crystal  space group  case  method  remark  result
O interstitial in amorphous Ga-Zn-O (Ga:Zn = 5:1)  -  averaged over sites  HSE06 (relaxed in HSE06) + transition-state theory with r²SCAN prefactors  a learned potential made the glass; not checked against measurements; a lower hop is often missed  log10 of the lowest-barrier hop rate per second, charge -2, spare oxide ion moving on, at 100 °C -0.6; log10 of the lowest-barrier hop rate per second, charge -2, spare oxide ion moving on, at 250 °C 3.4; log10 of the lowest-barrier hop rate per second, charge -2, spare oxide ion moving on, at 400 °C 5.6
amorphous In-Zn oxide (In:Zn = 1:2)  -  In atom (bonded to 6 O; 3.99 Å from the defect) at an O vacancy holding one H (charge -1; as H on metal; the missing O was bonded to 3 In and 1 Zn; nearest metals In at 2.2 Å, In at 2.2 Å, Zn at 2.3 Å, In at 2.3 Å and In at 3.1 Å)  HSE06 on r²SCAN geometries  such values missed their lab check, which had only other elements; a learned potential made the glass; it may ionize in a larger cell; metals trap two of the electrons, and in HSE06 such forms are almost never as stable as charge +1  ¹¹⁵In NQCC (C_Q) -179 MHz
Ru(0001), with a quarter layer of O in hcp hollows (2×2)  -  C atom (bonded to 3 H and Pt, and to Ru of the surface) of intact adsorbed Pt(MeCp)Me3, coverage 0.99 per nm²  RPBE ΔSCF on r²SCAN+rVV10 geometries  not checked against measurements; partly dissociated, with a bond stretched by over 18%  C 1s binding energy plus the adsorbate-free surface's work function, minus the 1s binding energy of C bonded to 3 H and Pt in gas-phase Pt(MeCp)Me3 -0.93 eV
Si(111), with one Cl on each top Si atom, then modified (Cl replaced by F: 2.6 per nm²)  -  recoil ejection of F from the surface, kick along the outward normal to the F atom, which has 1 F-Si bond to the surface and lies 0.45 Å below the highest atom, 1.15 nm² cell at 0 K  r2SCAN meta-GGA  Bader's method divides the host's own bonds unreliably  avg. Bader charge (bonded Si neighbors, pre-kick) 0.80 e
diffusion of the interstitial H along the Σ5 (310)[001] symmetric tilt grain boundary in rock-salt TiN  -  -  r2SCAN meta-GGA  not checked against measurements  lowest activation energy for migration along the boundary minus that in the bulk 0.91 eV
amorphous GaZnO_x (Ga/Zn = 1/2)  -  O atom (of a hydroxyl; neighbours Zn at 1.92 Å (which has 4 O), Zn at 2.01 Å (4 O), Zn at 2.09 Å (5 O); H at 1.038 Å; 1.04 Å from the defect) at interstitial H (charge -1; as a hydroxyl; nearest metals Zn at 2.2 Å, Zn at 2.4 Å, Zn at 2.4 Å, Zn at 2.5 Å and Zn at 2.6 Å)  HSE06 on r²SCAN geometries  such values missed their lab check; a learned potential made the glass; metals trap two of the electrons, and in HSE06 such forms are almost never as stable as charge +1; includes a lasting rearrangement of the glass  electric quadrupole coupling constant C_Q of the O-17 nucleus 3.49 MHz; quadrupole asymmetry parameter η 0.15
pristine C54 TiSi2(001)  -  surface Ti atom (bonded to 8 Si, and to Cl of the adsorbate; 0.1 Å above the adsorbate-free surface's top heavy atom; one of 2 alike) beside reacted MoCl5 (split into Cl3Mo (on Si and Ti) and 2 × Cl (on Ti)), adsorption density 0.64 nm⁻²  PBEsol ΔSCF on r²SCAN+rVV10 geometries  its lab check passed, but had no case like this; the thin slab distorts; the surface is metastable, as it has a lower form; may be in another magnetic state; other products may be lower  Ti 2p3/2 core-level shift with respect to the substrate line 0.79 eV
HfZrO4  Pc  nitrogen-yttrium pair (N_{O}–Y_{Hf}), polar orthorhombic phase, Hf and Zr in alternate (001) planes, charge 0, on the O site with 2 Zr at 2.04 to 2.16 Å and 1 Hf at 2.13 Å, atom: N with 1 O at 1.54 Å, 2 Zr at 2.14 to 2.15 Å, 1 Y at 2.40 Å and 1 Hf at 2.84 Å, part of the defect  r2SCAN meta-GGA  -  ground-state q_Bader(N) -0.99 e
amorphous multicomponent oxide with In, Ga and Zn cations in a mole ratio of 1:3:2  -  O atom (bonded to 1 In and 2 Ga; 2.62 Å from the defect) at interstitial H (charge -1; as H on metal; nearest metals Ga at 1.6 Å, Zn at 1.8 Å, Ga at 3.1 Å, In at 3.2 Å and Ga at 3.3 Å)  r2SCAN meta-GGA  not checked against measurements; a learned potential made the glass; usually not the lowest form at this charge; without the cell's charged background, about 0.2 eV higher per unit of positive charge; with the core hole its sign may differ  O 1s BE shift (initial state only) vs. mean O BE of the defect-free film -0.25 eV; O 1s binding energy shift in the initial-state approximation, relative to the same atom without the defect 0.00 eV
Ni substituting for Si at the coincidence interface of C54 TiSi2(001) with two sheets of graphene  -  one solute per 0.59 nm², 1:4 surface-cell ratio, relative rotation 0.1°, graphene under -2.8% and -3.4% strain, lattice constants a < b < c  r²SCAN+rVV10  not checked against measurements; an idealized interface, with no sites tried inside the graphene  energy change on moving the solute from a substitutional site in bulk TiSi2 to the most stable segregation site -2.14 eV
(0001) surface of α-quartz SiO2 bearing 9.7 geminal silanols per nm²  -  band of the Si-O stretch of O bonded to Hf and Si (mixed with the Hf-O stretch of O bonded to Hf and Si; one mode per cell) at the reacting site after the step O-H* + HfCl4 → O-HfCl3* + HCl, cell area 1.4 nm²  GGA-PBEsol  not checked against measurements; the product may have lower forms; rough, from few k-points  total in-plane IR intensity per cell (both components added) 510 km/mol
c-BAs  -  silicon-hydrogen pair (Si_{As}–H_{i}), most stable configuration of each charge state  r2SCAN meta-GGA  not checked against measurements  lowest eigenvalue of the elastic dipole tensor in charge state 0 (positive for lattice expansion) 1.4 eV; middle principal value of the elastic dipole tensor P_ij at q = 0 (positive = expands the crystal) 2.0 eV; elastic dipole tensor, max. principal value (q = 0, > 0 for expansion) 8.9 eV